Computed values

HSE06 gives tetragonal TaPdNi$_{2}$ (P4/mmm, No. 123) (on the lattice of TaFeNi2) a density of states within about 0.2 eV of the Fermi level of 0.585 states/eV per atom, a spin polarisation near the Fermi level of 70.96 % and a largest spin moment on one atom of 0.299 μB. OFR2 gives rhombohedral Ru$_{3}$Te$_{4}$ (R-3m, No. 166) (on the lattice of Pt3Te4) a density of states within about 0.2 eV of the Fermi level of 0.864 states/eV per atom.